DFT results

Crystal	Space group	Method	Remark	Formation energy [eV per atom]
Fe5Ga3	Cmmm	PET-OMat-S (machine-learned potential)	doubtful: it relaxed to a cell whose proportions differ from the given one's by over 8%	-0.1
monoclinic BaF$_{6}$Te	C2	RPA@r²SCAN	doubtful: it includes the strain energy of another functional's geometry	-2.9
WGa8	I4/mmm	MACE-MPA-0 (machine-learned potential)	-	0.1
monoclinic Li$_{4}$S$_{6}$SiSn	Cm	r²SCAN	-	-1.1
Ag4Bi	C2/m	HSE	-	0.0
triclinic C$_{10}$H$_{4}$O$_{2}$S$_{4}$	P-1	DFT-LDA	doubtful: it includes the strain energy of another functional's geometry	-0.1
Bi7SbTe12	Pm	PET-OMAD-S+D3(BJ) (machine-learned potential)	-	-0.2
orthorhombic AlGa$_{3}$In$_{2}$Zn$_{2}$	Immm	vdW-DF-cx	doubtful: it includes the strain energy of another functional's geometry	0.1